1. gaseous SbH2Br, name: bromodihydridoantimony: binary-encounter-Bethe (BEB) theory on Hartree-Fock orbitals with an ωB97M-V threshold (remark: not checked against measurements) total cross section for ionization by electron impact at 70 eV 9.38 Å², total cross section for ionization by electron impact at 100 eV 8.61 Å², total cross section for ionization by electron impact at 200 eV 6.27 Å², total cross section for ionization by electron impact at 500 eV 3.44 Å², total cross section for ionization by electron impact at 1000 eV 2.03 Å²
2. zinc blende InP in #216, Co_i, at the chemical-potential limit giving the lowest formation energy, Δμ(Co) = -0.38 eV (elemental reference): r2SCAN+rVV10 with HSE06 band edges (remark: a lower state may be missing; not checked against measurements) formation energy at the VBM for charge state +2 1.04 eV, formation energy at the VBM for charge state +1 1.28 eV, E_form (E_F at midgap) 1.98 eV
3. Sc-substituted m-phase ZrO2 (P21/c) with a Sc cation fraction of 6.25% and a compensating O-vacancy fraction of 1.56%, +2% biaxial strain relative to the polar phase's (111) plane, lowest-energy orientation for this phase, one Zr30Sc2O63 SQS cell: HSE06 on r2SCAN+rVV10 geometries (remark: not checked against measurements) shift of the highest occupied level from its position in the polar Pca2_1 film, using anion alignment -0.22 eV, CBM relative to the polar Pca21 film's CBM, anion-aligned -0.21 eV
4. gas-phase DEA reaction CaF2 + e⁻ → CaF⁻ + F: B2GP-PLYP-D3(BJ)//ωB97X-D3(BJ) (remark: not checked against measurements) thermochemical threshold at 0 K 4.98 eV
5. ZnInGaO4 in #160, ordered structure model, directionally averaged: PBEsol (partly with r2SCAN force constants) + Boltzmann transport (3- and 4-phonon and isotope scattering) (remark: not checked against measurements; the real, disordered material conducts heat much less well) phononic thermal conductivity k_ph at 200 K 40.8 W/mK, phononic thermal conductivity k_ph at 300 K 23.2 W/mK, phononic thermal conductivity k_ph at 400 K 16.1 W/mK, phononic thermal conductivity k_ph at 600 K 9.98 W/mK
6. organosilicate glass (SiCOH) with two methyl groups to three Si (modelled as Si27C18O45H54), reaction Si-CH3 + HCl → Si-Cl + CH4 of one molecule with one Si-CH3 bond, at one 1.85 Å bond picked for a low product, with the attacked Si bonded to 3 O and 1 C, and the leaving C to 3 H and 1 Si at angles of 111°, 111° and 111° to the bond: r2SCAN+rVV10 (remark: not checked against measurements; the glass is a bond-switching model) energy of the molecular precursor state relative to the gas-phase molecule plus the empty glass -0.28 eV
7. perovskite SrTiO3 with 1 La for Sr and 1 Li for Sr in 8 formula units, lowest arrangement found, stress-free, space group Amm2, pseudocubic axes a ≤ b ≤ c, single domain at 0 K and fixed strain: DFT (LDA) (remark: the same calculation in r2SCAN+rVV10 missed its lab check; the cell is polar, so this may be a frozen ferroelectric's response; omits the quantum motion that keeps real SrTiO3 non-polar) lowest principal static dielectric constant 53.7, middle eigenvalue of the static dielectric tensor 84.3, static dielectric constant ε_s (largest principal component) 127
8. hydroxylated monoclinic HfO2(001), with 7.6 bridging OH per nm², after replacing 0.9 OH per nm² by Cl, surface area of 1.05 nm² per cell: r2SCAN+rVV10 N_broken (back bonds, per cell) 0.0
9. c-Si, Au_Si-O_i complex, q = 0, S = 1/2, approximate Cs symmetry: PBEsol on HSE06 geometries summed spin population Σρ(Au) 0.14 electrons, summed spin population Σρ(O) 0.00 electrons, summed spin population Σρ(Si) 0.86 electrons
10. LaMgCu2 in #194, r2SCAN-relaxed structure: LAK + Boltzmann transport with a constant relaxation time (remark: the same calculation in r2SCAN missed its lab check on Hall coefficients for a constant mean free path; so anisotropic that a polycrystal's value can lie far from the mean) normal Hall coefficient at 295 K (low field along a, negative for n-type conduction) 1.98 ×10⁻¹⁰ m³/C, ordinary Hall coefficient R_0 in the low-field limit (T = 295 K, H ∥ c, negative for electrons) 1.49 ×10⁻¹⁰ m³/C, orientationally averaged weak-field ordinary Hall coefficient at 295 K 1.82 ×10⁻¹⁰ m³/C
11. wurtzite GaN, Vac_Ga, lowest-energy structure taken separately for each charge: DFT-HSE06 (remark: the spin is unsure; not checked against measurements) lowest principal value of the elastic dipole tensor for q = +1, E_F = E_VBM (positive = expansive) 7.6 eV, elastic dipole tensor, middle principal component, q = +1, E_F at VBM, positive if the defect expands the lattice 9.2 eV, largest elastic dipole eigenvalue at charge +1, Fermi energy at the valence-band maximum (positive if the lattice expands) 9.2 eV
12. clean Ru(0001), reaction [C5H14NSi]* + Hf(OtBu)4 → OtBu* + [C5H14NSi]Hf(OtBu)3* (Hf(OtBu)4 = tetrakis(tert-butoxo)hafnium) at a full inhibitor layer of (dimethylamino)trimethylsilane (bound by SiMe3(NMe2) → SiC5H14N* + ½ H2; 1.9 per nm²), A = 1.57 nm² per cell: r2SCAN+rVV10 (remark: not checked against measurements; a structure isn't fully relaxed; from a constrained structure, not a true saddle) transition-state energy referenced to the reactants at infinite separation 2.22 eV, energy barrier with respect to the adsorbed state 2.68 eV
13. zinc blende Ge0.5Si0.5, H_i, using elemental reference phases for the atomic chemical potentials: r2SCAN with HSE06 band edges (remark: not checked against measurements) E_form (E_F at midgap) 1.47 eV, most stable charge state with the Fermi level at midgap -1 e
14. amorphous indium gallium zinc oxide with an atomic ratio of In:Ga:Zn = 2:1:1, O atom (neighbours Zn at 2.05 Å (which has 4 O), Ga at 2.08 Å (4 O), In at 2.16 Å (6 O), In at 2.19 Å (6 O); 3.81 Å from the defect) at interstitial H (charge -1; as H on metal; nearest metals Ga at 1.8 Å, In at 2.1 Å, Zn at 2.6 Å, Zn at 2.7 Å and In at 3.0 Å): DFT-r2SCAN (remark: such values missed their lab check; a learned potential made the glass; usually not the lowest form at this charge) ¹⁷O C_Q 1.35 MHz, electric field gradient asymmetry parameter 0.14
15. reaction Co(CO)2(NO)(NH3)(g) → Co(CO)2(NO)(g) + NH3(g): B2GP-PLYP-D3(BJ)//ωB97X-D3(BJ) (remark: not checked against measurements) bond dissociation energy D_0 1.04 eV
16. amorphous SiO2 with 4.1 OH/nm², isopropoxodimethylaluminium adsorbed on a full inhibitor layer of bis(dimethylamino)dimethylsilane (bound by SiMe2(NMe2)2 + H* → SiC4H12N* + C2H7N; 2.1 per nm²), less one molecule per cell,, A = 1.45 nm² per cell: transition-state theory on optB88-vdW//r2SCAN+rVV10 (remark: not checked against measurements; one patch of a glass that a learned potential made; the reference layer relaxed to a lower form; the slab has a lower form; with estimated vibrations) Arrhenius activation energy for molecular desorption (250 °C) 1.63 eV, lg(k_des/s⁻¹), molecular desorption, T = 150 °C -0.2, lg(k_des/s⁻¹), molecular desorption, T = 250 °C 3.5, lg(k_des/s⁻¹), molecular desorption, T = 350 °C 6.0
17. TiAlN2 in #141, Mn_Ti, atomically ordered alloy: PBEsol on r2SCAN geometries (remark: not checked against measurements) solution energy of Mn relative to bulk Mn and bulk Ti 3.18 eV
18. AlN in #186, ordered alloy with indium at a site fraction x = 1/8 on the aluminum sublattice, wurtzite phase, neutral Al7InN8 cell with P3m1 symmetry, under uniaxial tensile stress in the [0001] direction: DFT-r2SCAN volumetric strain at a tensile strain of 1% 0.6 %, volumetric strain at a tensile strain of 2.5% 1.5 %, volumetric strain at a tensile strain of 5% 3.2 %, volumetric strain at a tensile strain of 7.5% 5.0 %, volumetric strain at a tensile strain of 10% 7.1 %, volumetric strain at a tensile strain of 12.5% 9.2 %
19. amorphous indium gallium zinc oxide with an atomic ratio of In:Ga:Zn = 3:1:2, O atom (bonded to 3 In; 3.05 Å from the defect) at interstitial H (charge -1; as a hydroxyl; nearest metals Zn at 2.4 Å, Zn at 2.4 Å, Zn at 2.6 Å, In at 2.6 Å and In at 2.7 Å): DFT-r2SCAN (remark: not checked against measurements; a learned potential made the glass; it may ionize in a larger cell; metals trap two of the electrons, and in HSE06 such forms are almost never as stable as charge +1; without the cell's charged background, about 0.2 eV higher per unit of positive charge; with the core hole its sign may differ) initial-state contribution to the O 1s binding energy shift from the average over O atoms in the defect-free film 0.25 eV, initial-state O 1s core-level shift (CLS) from the same atom's binding energy in the pristine structure 0.01 eV
20. the reaction Ir(cyclo[C(CH2)CHCHCHCH])(chd)* → Ir(chd)* + cyclo[C(CH2)CHCHCHCH]* on Ir(111), chd: 1,3-cyclohexadiene: optB88-vdW//rev-vdW-DF2 (remark: this method puts whole depositions too far uphill) reaction energy at infinite separation of the adsorbed species -0.62 eV
21. the gas-phase dissociation PHEt → PEt + H: CCSD(T)//ωB97X-D3(BJ) (remark: not checked against measurements) bond dissociation energy D_0 3.19 eV
22. reaction in water in which peracetic acid oxidizes the Si–Si bond of SiH2(OH)–SiH(SiH3)2 (a molecular model of silicon), 3 additional explicit water molecules, 1 M etchant, stepwise oxidation: ωB97M-V/SMD//B3LYP-D4 (remark: this method missed its lab check; in ωB97M-V/SMD it lies below a neighboring minimum, so is no barrier from that side) G(TS1) − G(separated reactants) for Si–O bond formation with H transfer at 25 °C 66.7 kJ/mol, relative Gibbs energy of TS2 (hydrogen transfer, 25 °C, separated reactants as zero) 67.4 kJ/mol
23. MoHCl3(ads) on Mo(110): rev-vdW-DF2 (remark: some starts fell apart, so it may be short-lived) shortest bond from adsorbate Mo to surface Mo 2.39 Å, shortest Cl-Mo distance (adsorbate Cl, surface Mo) 2.50 Å, shortest H-Mo distance (adsorbate H, surface Mo) 1.89 Å, r_max(Mo–Cl), adsorbate-internal bonds 2.80 Å, d(Mo–H) in the adsorbate 1.86 Å
24. clean W(110), surface W atom (bonded to 10 W, and to Ga and C of the adsorbate; 0.1 Å above the adsorbate-free surface's top heavy atom) beside reacted GaEt3 (split into C4H10Ga (on W) and C2H5 (on W)), adsorbate coverage of 0.88 per nm²: RPBE ΔSCF on r2SCAN+rVV10 geometries (remark: its lab check passed, but had no case like this; other products may be lower) E_B(W 4f7/2) (E_F = 0, calibrated to one experimental line) 31.34 eV, tungsten 4f7/2 core-electron binding energy shift (ΔCEBE) from the same level in the substrate -0.05 eV